| compound | symmetry | system | theory | remark | result |
|---|---|---|---|---|---|
| Fr2ScAgCl6 | Fm-3m | - | PBEsol | - | polycrystalline Poisson's ratio ν (Hill average) 0.342; polycrystalline longitudinal elastic wave velocity vl 3.127 km s⁻¹; transverse wave speed cT in a polycrystalline solid 1.532 km s⁻¹; Debye temperature (elastic) 169.0 K |
| YCu6O8 | Fm-3m | B substituting for O, 1 in 32 | r2SCAN | - | lattice constant a 9.288 angstrom; avg. dopant–NN distance (3 neighbors) 1.395 angstrom; lattice volume change on a per-atom basis 2.484 % |
| tetragonal Pt4Cu5 | I4/mmm | (001) facet, 5.7 Å film | PBEsol | - | electronic density of states near the Fermi level (within about 0.2 eV) 0.986 states/eV per atom |
| orthorhombic Zn2GaNO2 | Cmc2_1 | - | HSE06 | - | calculated bandgap energy 2.6 eV |
| tetragonal Ca2NbPt3Ge4 | P-4m2 | H_{i}⁰, 30-atom cell | PBEsol | - | electronic density of states near the Fermi level (within about 0.4 eV) 0.460 states/eV per atom |
| Sr4AuGa | P4/mmm | (110) surface, 8.2 Å film | r2SCAN | - | E_surf 0.5 J/m^2 |
| cubic MgZrRuRh | F-43m | - | PBEsol | - | enthalpy of formation -0.5 eV per atom |
| monoclinic Ba3HfZr2P6 | C2/m | - | HSE06 | - | enthalpy of formation -1.3 eV per atom |
| orthorhombic ordered ZnS0.2Te0.8 | Imm2 | - | PBEsol | - | lowest optical phonon frequency at Γ (imaginary shown as negative) 43.37 cm^-1 |
| triclinic ZrSn3Se8 | P-1 | Bi_{Sn} (site 1 of 2), 1 in 6 | rVV10 | - | electronic density of states near the Fermi level (within about 0.4 eV) 0.436 states/eV per atom |
| monoclinic Li2Cu2TeO6 | C2/m | Na_{Li}, 1 in 8 | PBEsol+DMFT | - | largest persistent d-electron local moment in the paramagnet 0.928 μ_B; maximum instantaneous local moment of a d shell 0.971 μ_B |
| tetragonal RaAgPoF | P4/nmm | (101) facet, 8.4 Å film | PBEsol | - | electron affinity (EA) 2.2 eV |
| hexagonal Mg3RuPd2Sn3 | P-62m | (10-10) facet, 19.7 Å film | HISS | - | work function φ 4.4 eV |
| Ta5Mo2 | R-3m | (0001) surface, 6.5 Å film | PBEsol | - | E_surf 3.6 J/m^2 |
| monoclinic Fe5Co3B8 | Cm | Zn_{Co} (site 1 of 2), 1 in 6 | r2SCAN | doubtful | electronic density of states near the Fermi level (within about 0.4 eV) 0.528 states/eV per atom; spin polarisation in the vicinity of the Fermi level -25.88 %; M_tot per cell 15.6 μ_B; largest atomic spin magnetic moment 2.282 μ_B |
| LiH2N | - | two-dimensional crystal | r2SCAN | - | valence band maximum below the vacuum level 4.6 eV |